Simulation summary

At the MS-PBEl level, Ti8Co3Ag (P4/mmm, tetragonal) (remark: doubtful: it includes the strain energy of another functional's geometry) shows a ΔE_f of -0.28 eV/atom.